Simulation summary

Formula	Space group	System	Theory	Remark	Result
Bi<sub>2</sub>SnGeO<sub>7</sub>	Imma	-	DFT (LDA)	doubtful: it includes the strain energy of another functional's geometry	energy of mixing from Bi2Sn2O7 and Bi2Ge2O7 in the Fd-3m structure 0.069 meV/atom
(11-20)-oriented Mg<sub>2</sub>PBr surface	R3m	16.9 Å thin film	PBE0@PBE	-	ionization energy 5.92 eV